We ran r2SCAN meta-GGA on GaY2As (Cmcm) and found that its magnetic moment is 0.00 μB per atom.
When GaCd2CuTe4 (I-42m) is calculated with r2SCAN meta-GGA, the magnetic moment is 0.00 μB per atom.
We ran r2SCAN meta-GGA on Cu8SiS6 (Pmn21) and found that its magnetic moment is 0.00 μB per atom.
We ran optB86b-vdW on LiSb4Te7 (P-3m1) and found that its magnetic moment is 0.00 μB per atom.
We ran r2SCAN meta-GGA on Suzuki-type CdNa6Cl8 and found that its magnetic moment is 0.00 μB per atom.
When Hg4In5Te (C2/m) is calculated with r2SCAN meta-GGA, the magnetic moment is 0.00 μB per atom.
When Al2CdO4 (R-3) is calculated with r²SCAN0, the magnetic moment is 0.00 μB per atom.
When Zr4GeSb3 (Pm-3m) is calculated with r2SCAN meta-GGA, the magnetic moment is 0.00 μB per atom.
When Cr6O11 (P-1) is calculated with r2SCAN meta-GGA, the magnetic moment is 0.82 μB per atom.
We ran r2SCAN meta-GGA on Hf4ZrN5 (I4/m) and found that its magnetic moment is 0.00 μB per atom.
We ran r2SCAN meta-GGA on Hf6C (P-31m) and found that its magnetic moment is 0.00 μB per atom.
When Bi3In2Ba2 (Cmcm) is calculated with r2SCAN meta-GGA, the magnetic moment is 0.00 μB per atom.
When TbRhIn (P-62m) is calculated with r2SCAN meta-GGA (remark: 4f moments left out), the magnetic moment is 0.00 μB per atom.
We ran r2SCAN meta-GGA on ZnThAsN (P4/nmm) and found that its magnetic moment is 0.00 μB per atom.
We ran r²SCAN+rVV10 on Ni2MgSb (Fm-3m) and found that its magnetic moment is 0.00 μB per atom.
We ran r2SCAN meta-GGA on InNaGeSe4 (I-4) and found that its magnetic moment is 0.00 μB per atom.